First-principles data

- HfF4(100), ligand transfer F* + Hacac → acac* + HF, which hands acac to a top Hf atom (originally bonded to 6 F), 1.52 nm² cell: transition-state theory on HSE06-D3(BJ)//r2SCAN+rVV10 (remark: r2SCAN+rVV10 missed its lab check on barriers; the products lie above the transition state) log10 of the first-order rate constant in s⁻¹ for reaction of the adsorbed reactant at 150 °C 6.3, log10 of the first-order rate constant in s⁻¹ for reaction of the adsorbed reactant at 250 °C 7.5, log10 of the first-order rate constant in s⁻¹ for reaction of the adsorbed reactant at 350 °C 8.4
- amorphous SiO2 surface bearing 4.1 Si-CH3 groups per square nanometer, etch step (*O)2Si(CH3)2 + HCl(g) → (*O)SiCl(CH3)2 + *OH (HCl breaking the Si-O back bond), at the Si atom initially bonded to two O (1.64, 1.65 Å) and two C (1.84, 1.85 Å), 1.65 Å bond cleaved, 1.45 nm² surface cell: HSE06-D3(BJ)//r2SCAN+rVV10 with a CCSD(T) cluster correction (remark: not checked against measurements; one patch of a glass that a learned potential made; one site of one small amorphous model) E_ads = E(surface + reactant) − E(surface) − E(reactant) -0.29 eV
- the aqueous conversion of [Zn(C3H2O4)(H2O)4] (octahedral, singlet, ligand bound by 2 carboxyl O) to [Zn(C3H2O4)(H2O)5] (octahedral, singlet, ligand bound by 1 carboxyl O), balanced by liquid water; ligand, in any protonation state: malonate: ωB97M-V/SMD//B3LYP-D4 with no outer waters (remark: not checked against measurements) ΔG° at 25 °C 27.1 kJ/mol
- pre-reaction complex of the gas-phase ligand exchange GaF3 + SiH2Cl2 → GaHF2 + SiHCl2F, 2S+1 = 1: ωB97X-D3(BJ) separation of the silicon and fluorine atoms between which the reaction forms a bond 2.63 Å, Mayer bond index of the Si-F bond that the reaction creates 0.10
- clean TiO2 anatase (101), ordered monolayer of the amine C18H39N (R-NH2 → RNH2*, R = octadecyl), 3.45 × 10¹⁴ molecules/cm², 2 per cell: rev-vdW-DF2 (remark: this kind of calculation missed its lab check; such tilts were far too large) average tail tilt angle from the surface normal 53 deg
- vacancy-compensated layered hexagonal Al0.67Sc0.33N (buckling fixed at zero, 12.5 cation% Mg, 4.17% of N sites vacant), unstressed, disorder represented by a single Al26Sc16Mg6N46 quasirandom cell: r²SCAN (remark: not checked against measurements) lattice constant a 3.483 Å, c 4.302 Å
- elementary step CCHCHCCHC* → CCHCHC* + CHC* on Rh(111) at an N precoverage of 4.0 nm⁻², cell cross-section 1.01 nm^2: harmonic transition-state theory on rev-vdW-DF2 (remark: this method missed its lab check on clean surfaces' barriers) common logarithm of the rate constant of the back reaction in s⁻¹ per site, at 300 °C and unit coverages 3.1
- pristine (001) facet of monoclinic-phase HfO2, ordered monolayer of the phosphonic acid C6H7O3P (R-PO(OH)2 → RPO3H* + H*, R = phenyl, H* on a surface anion), 2.53 × 10¹⁴ molecules/cm², 2 per cell: r2SCAN+rVV10 on rev-vdW-DF2 geometries (remark: not checked against measurements; protons moved, so the layer isn't quite the equation's product; includes a rearrangement of the surface) per-molecule reaction energy ΔEr (from the uncoated surface and gaseous reactant, ΔEr < 0 favorable) -4.59 eV
- MoO2Cl2 adsorbed on GaN(0001) with NH2 on 3/4 of the top Ga atoms and NH3 on the remaining 1/4, 0.95 intact molecules per nm²: rev-vdW-DF2//r2SCAN+rVV10 (remark: not checked against measurements; the slab has an unscreened polarization field) adsorption energy E_ads (negative = exothermic) -0.47 eV
- amorphous InGaZnO4 (a-InGaZnO4), O atom (bonded to 1 In, 1 Ga and 2 Zn at 1.93 to 2.28 Å), quenched, defect-free, sample ID 1: HSE06 on r2SCAN geometries (remark: such values missed their lab check; a learned potential made the glass) ¹⁷O C_Q -1.75 MHz
- gaseous Zr(NH2)3, name: triamidozirconium: ωB97X-D3(BJ) zero point energy (ZPE) 1.975 eV
- gas-phase dissociative ionization e⁻ + AlMeBr2 → AlMeBr⁺ + Br + 2 e⁻: ωB97M-V//ωB97X-D3(BJ) (remark: not checked against measurements) thermochemical threshold at 0 K 11.10 eV
- perovskite-phase CaZrO3, epitaxial (111) film, +2% in-plane biaxial strain, P21/c symmetry: HSE06 on r2SCAN+rVV10 geometries (remark: not checked against measurements) calculated energy band gap 5.6 eV
- ZnCl2 adsorbed on the Co (0001) facet: detailed balance with unit sticking on r2SCAN+rVV10//rev-vdW-DF2 (remark: the same calculation in rev-vdW-DF2 missed its lab check on binding energies; some starts fell apart, so it may be short-lived) log10 k_des(200 °C) in s⁻¹ -3.3, log10 k_des(300 °C) in s⁻¹ -0.2, log10 k_des(400 °C) in s⁻¹ 2.0
- one Co atom on free-standing monolayer 1H-MoSe2 with O in place of one Se of the upper face: HSE06+rVV10 on r2SCAN+rVV10 geometries (remark: the same calculation in r2SCAN+rVV10 missed its lab check) −ΔE_ads at the most stable site, relative to the free atom 1.51 eV, saddle-point energy for passing through, measured from the free-atom limit 0.41 eV, ΔE at the most stable site, relative to an adatom on the defect-free sheet -0.39 eV, saddle-point energy for permeation through the sheet, relative to an adatom on the pristine sheet 1.53 eV
- cubic Al3Li in Pm-3m, Al_Li center: r²SCAN relaxation volume V_rel calculated with a supercell of 108 lattice sites 0.8 Å³, Bader charge of the Al antisite atom 0.16 e
- carbon–gallium neutral-atom pair in isolation, most stable electronic state found, E = 0 for the dissociated atoms: scalar-relativistic Hartree-Fock (remark: not checked against measurements) E_int at R = 0.9 Å 48.90 eV, E_int at R = 1 Å 31.83 eV, E_int at R = 1.1 Å 20.74 eV, E_int at R = 1.2 Å 12.79 eV, E_int at R = 1.3 Å 7.455 eV, E_int at R = 1.4 Å 4.008 eV
- tetragonal (P42/nmc) HfO2 with Y on 6.25% of the cation sites and compensating vacancies on 1.56% of the O sites, clamped to the polar phase's (111) plane at -2% biaxial strain, in its own lowest orientation, one quasi-random Hf30Y2O63 cell: r²SCAN (remark: the same calculation in r2SCAN+rVV10 missed its lab check; the tetragonal cell is distorted, and is tetragonal only on average) εr^S (static, mean) 30.9, static relative permittivity perpendicular to the film plane, strain held fixed, 4-fold axis inclined about 55° to the normal 26.2, minimum principal static dielectric constant (clamped, constant strain) 18.2, intermediate principal value of the clamped static dielectric tensor 30.3, maximum principal value of the clamped static dielectric tensor (constant strain) 44.2
- monoclinic ZrO2 in P21/c, Ir_Zr center: DD-RSH-CAM (remark: spin-orbit coupling matters here, and is left out; less sure for a partly filled d or f shell) (-3/-1) thermodynamic transition level above the valence band edge 4.90 eV, (-3/-1) thermodynamic transition level below the conduction band edge 1.39 eV
- reaction CH2Br2(g) + e⁻ → CH2Br⁺(g) + Br(g) + 2e⁻: PBE0-D3(BJ)//ωB97X-D3(BJ) thermochemical threshold at 0 K 11.43 eV
- bare Cu(111), surface Cu atom (bonded to 9 Cu, and to Al of the adsorbate; 0.1 Å below the adsorbate-free surface's top heavy atom) beside intact adsorbed AlF3, coverage 1.14 per nm²: r2SCAN ΔSCF on r2SCAN+rVV10 geometries (remark: its lab check passed, but had no case like this) Cu 2p3/2 XPS peak position on a Fermi-referenced binding-energy scale calibrated with one measured line 932.90 eV, Cu 2p3/2 core-level shift with respect to the substrate line 0.10 eV, initial-state term of ΔEB(Cu 2p3/2) relative to the substrate line 0.14 eV, final-state term of ΔEB(Cu 2p3/2) relative to the substrate peak -0.04 eV
- Co/Si-terminated CoSi2(110) with one Co atom 3.8 Å below the surface replaced by Ni: rev-vdW-DF2 Ni height above the topmost atoms of the clean surface -3.77 Å, off-site displacement of Ni 0.02 Å, Ni–Si nearest-neighbour distance 2.34 Å, Bader net atomic charge Q(Ni) -1.03 e, largest host-lattice atomic displacement u_max 0.05 Å
- wurtzite ZnO in P63mc, Al_Zn center, defect charge +1, conc. 1E20 cm-3, temp. 300 K, relaxation-time approx., w/o free-carrier scattering: HSE06 (partly with r2SCAN force constants) + T-matrix and Boltzmann transport (remark: the same calculation in r2SCAN missed its lab check on dopants that give free carriers; the defect's scattering is probably a little low) frequency below which phonons contribute 50% of κL 1.9 THz, phonon mean free path at 50% cumulative thermal conductivity 180 nm
- alpha-Si3N4, Br_N center, Wyckoff position 6c, coordinated by 3 Si at an average distance of 1.73 Å: DD-RSH-CAM (remark: a charge may not be stable) emission bandwidth at 300 K for hole capture by a center of charge -1 0.71 eV
- added ruthenium atom in borosilicate glass with B:Si = 4:15, q = -1 e, Fermi level in mid-gap, arithmetic mean over the global-minimum sites of the cells: r²SCAN (remark: not checked against measurements; the glass is a bond-switching model) solution energy with bulk ruthenium as the reference state 6.18 eV, E_sol (ref. free Ru atom) -0.09 eV
- aqueous [Fe(C2H4NO2)(H2O)4]⁺, octahedral, quintet, ligand bound by 1 amine N and 1 carboxyl O; ligand, in any protonation state: glycinate: B3LYP-D4/C-PCM with 12 explicit outer waters mean Fe–O_carboxyl distance 2.096 Å, ⟨r(Fe–N_amine)⟩ 2.200 Å, d_avg(Fe–OH₂) 2.190 Å, number of hydrogen bonds donated to outer-sphere water molecules 8, total number of HBs accepted from the outer solvating waters 5
- Y_Hf + V_O complex at the (010)-plane 180° domain wall in Pca2₁ orthorhombic HfO2, wall without tetragonal-mode reversal or polar-layer shift, moving with O kept inside its metal tetrahedron, one q = +1 complex per 53 Å² of wall, located at (0, 0, 0) and (0.25, -0.25, -0.25) in the non-polar parent cell, 3-fold O site: r2SCAN+rVV10 (remark: not checked against measurements) domain-wall propagation barrier in the absence of the defect, at equal wall area 0.264 eV
- reaction Mo(CH2CHCH2)Cp(CO)2* → Mo(CH2CHCH2)(CO)2* + (Cp)* on Mo(110) precovered with 1.7 CH2CHCH2 per nm², cell cross-section 1.75 nm^2: rev-vdW-DF2 (remark: this method missed its lab check on clean surfaces' barriers; a lower path may have been missed; only an estimate, as no saddle converged; DFT didn't follow the whole path) TS energy vs. gas-phase reactant -1.83 eV
- neutral loss of SH on electron ionization of gaseous WCl5(SH) (products: WCl5⁺ + SH + 2 e⁻): ωB97M-V//ωB97X-D3(BJ) (remark: not checked against measurements) thermochemical threshold at 0 K 9.94 eV
- pseudomorphic Ru on Cu(110): RPBE (remark: the same calculation in r2SCAN+rVV10 missed its lab check on wetting) incremental formation energy per atom of layer 1 vs. unstrained bulk metal (negative values indicate wetting) 1.43 eV, layer 2 addition energy per atom, relative to the equilibrium bulk metal -0.26 eV, layer 3 addition energy per atom, relative to the equilibrium bulk metal 0.45 eV, energy per unit area to cover the bare substrate with one monolayer taken from the bulk metal 2.41 J/m^2, Eb per atom at 1 ML vs. free atoms (positive = bound) 4.54 eV, energy of the substrate-capped first monolayer relative to the uncapped overlayer, per film atom -0.59 eV
- dissociative electron ionisation of isolated GaF(NH2) (products: GaF, NH2⁺, 2 e⁻): r2SCAN-D4//ωB97X-D3(BJ) (remark: not checked against measurements) thermochemical threshold at 0 K 12.34 eV
- cubic Ta in Im-3m, O_i diffusion, p(O2) = 1 bar, dilute-solution approximation, compound formation neglected: RPBE + harmonic transition-state theory on rescaled r2SCAN geometries and vibrations (remark: the same calculation in r2SCAN missed its lab check on diffusivities; beyond the dilute limit, so only a formal value) log₁₀[Φ/(atoms m⁻¹ s⁻¹)] at 100 °C 49.9, log₁₀[Φ/(atoms m⁻¹ s⁻¹)] at 400 °C 35.6, log₁₀[Φ/(atoms m⁻¹ s⁻¹)] at 800 °C 29.0